At the DFT (r2SCAN) level, Ta→Al substitution (Ta in place of Al) at the Σ3 (111)[1-10] symmetric tilt GB in CsCl-structure NiAl (substituting on the most compressed Al site, one solute atom per 0.57 nm²) (remark: not checked against measurements) shows a segregation energy E_seg (zero: solute substituting in bulk NiAl, negative: bound) of 0.11 eV.